Computed values

r2SCAN run on ordered Mg₀.₆₂₅Hg₀.₃₇₅ (P6₃/mcm, no. 193) finished: field gradient Vzz (Hg) = 13.9 ×10²¹ V/m², field gradient's asymmetry (Hg) = 0.01, quadrupole coupling size (Hg) = 130 MHz, highest NQR line (Hg) = 65.1 MHz